Computed values

When the reaction H(surface) + 1/2 Cl2(g) → Cl(surface) + 1/2 H2(g) on Ge(100)-(2×1), with one H on each dimer atom, after replacing 3.1 H per nm² by Cl (1.28 nm² cell) is calculated with r2SCAN+rVV10 (remark: this method missed its lab check on metals), the mean reaction energy (from zero up to this coverage) is -1.64 eV.

When the reaction Cl(g) → Cl(surface) on bare Ru(10-10) following chlorine adsorption, 4.4 × 10¹⁴ cm⁻² Cl added (0.92 nm² cell) is calculated with rev-vdW-DF2//r2SCAN+rVV10 (remark: r2SCAN+rVV10 missed its lab check; its electronic state is in doubt; r2SCAN+rVV10's magnetism here may be an artefact), the mean reaction energy (from zero up to this coverage) is -4.06 eV.

We ran rev-vdW-DF2//r2SCAN+rVV10 on the reaction H(g) → H(surface) on initially clean, unterminated 4H-SiC(11-20) after adsorbing 29.8 nm⁻² of H (1.07 nm² cell) (remark: r2SCAN+rVV10 missed its lab check on metals; a rebuilt layer, which a real surface needn't reach) and found that its mean reaction energy (from zero up to this coverage) is -3.02 eV.

When the reaction O(surface) + F2(g) → 2 F(surface) + 1/2 O2(g) on α-quartz SiO2(0001) with 9.7 F per nm², after replacing 2.1 O per nm² by 2 F each (1.44 nm² cell) is calculated with r2SCAN+rVV10 (remark: not checked against measurements), the mean reaction energy (from zero up to this coverage) is -3.96 eV.